We ran r²SCAN on the C11b MoSi2(110) / 11.3 Cl atoms per nm² / C11b MoSi2(110) junction (listed from the bottom up, close-packed rows parallel) (remark: an idealized interface) and found that its electrons lost per unit area by the Cl (Bader analysis, negative if gained) is -7.5 e/nm².